Crystal & System & Theory & Remark & Result \\
\hline
freestanding ZrO$_2$ membrane with (001) faces and 6 cation layers, derived from the antipolar orthorhombic Pbca polymorph & reference cell for hkl: 10.1 × 5.3 × 5.1 Å, adsorbate loading per face: 5 H$_2$O per 53 Å² & r2SCAN+rVV10 & not checked against measurements; some molecules are loosely bound and turn easily; sensitive to the arrangement of H & mean Bader charge of H2O bound to no cations (at the face with the higher vacuum level) -0.01 e \\
a free-standing (010) film of 6 cation layers cut from monoclinic (P21/c) Hf0.5Zr0.5O2 & Hf and Zr in alternate planes, with 3 H2O taken up on each face per 27 Å² cell & r2SCAN+rVV10 & not checked against measurements; some molecules are loosely bound and turn easily; sensitive to the arrangement of H & mean Bader charge of H2O bound to no cations (at the face with the lower vacuum level) -0.01 e \\
freestanding HfO$_2$ membrane with (100) faces and 6 cation layers, derived from the antipolar orthorhombic Pbca polymorph & reference cell for hkl: 10.0 × 5.2 × 5.0 Å, adsorbate loading per face: 4 H$_2$O per 26 Å² & r2SCAN+rVV10 & not checked against measurements & average charge from Bader analysis for surface H$_2$O not attached to any cation 0.00 e \\
a free-standing (001) film of 10 cation layers cut from rutile (P42/mnm) TiO2 & 2×2 cell, with 12 H2O taken up on each face per 84 Å² cell & r2SCAN+rVV10 & not checked against measurements; some molecules are loosely bound and turn easily; sensitive to the arrangement of H & mean Bader charge of H2O bound to no cations (at the face with the higher vacuum level) 0.01 e; average cation–H$_2$O bond length for H$_2$O coordinated to 1 cation on the higher-vacuum-level face 2.20 Å; ⟨q$_{Bader}$⟩ for H$_2$O coordinated by 1 cation on the higher-E$_{vac}$ surface 0.01 e \\